At the r²SCAN+rVV10 level, Ag<sub>2</sub>InBSe<sub>4</sub> (space group I-4) (temperature: 600, phases: crystal) shows a volume of the crystal at 600 K, by ab initio dynamics of 23.35 Å³ per atom.

At the r²SCAN level, Ag<sub>2</sub>MgSiSeS<sub>3</sub> (space group Cm) (temperature: 600, phases: crystal) shows a volume of the crystal at 600 K, by ab initio dynamics of 22.86 Å³ per atom.

At the r²SCAN+rVV10 level, Hg<sub>4</sub>BeSe<sub>5</sub> (space group I-4) (temperature: 600, phases: crystal) shows a volume of the crystal at 600 K, by ab initio dynamics of 26.27 Å³ per atom.